We ran phonons alone in PBEsol, at 300 K on tetragonal BaMg2Si2 (I4/mmm, tetragonal) and found that its electronic mean free path ℓ at T = 300 K is 10.0 nm. We ran phonons alone in PBEsol, at 300 K on orthorhombic HTa (Cccm, orthorhombic) and found that its electronic mean free path ℓ at T = 300 K is 14.9 nm. We ran phonons alone in PBEsol, at 300 K on tetragonal CuHfSi2 (P4/nmm, tetragonal) and found that its electronic mean free path ℓ at T = 300 K is 8.5 nm. When LiSrSnGe (Cmcm) is calculated with phonons alone in PBEsol, at 300 K, the electronic mean free path ℓ at T = 300 K is 7.0 nm. When hexagonal GeNi2Sr (P63/mmc, hexagonal) is calculated with phonons alone in PBEsol, at 300 K, the electronic mean free path ℓ at T = 300 K is 9.5 nm. When hexagonal Pt2SrZn3 (P6/mmm, hexagonal) is calculated with phonons alone in PBEsol, at 300 K, the electronic mean free path ℓ at T = 300 K is 10.5 nm. We ran phonons alone in PBEsol, at 300 K on hexagonal AlC2PTi4 (P-6m2, hexagonal) and found that its electronic mean free path ℓ at T = 300 K is 6.3 nm. When orthorhombic BCPa (Cmcm, orthorhombic) is calculated with phonons alone in PBEsol, at 300 K, the electronic mean free path ℓ at T = 300 K is 12.7 nm.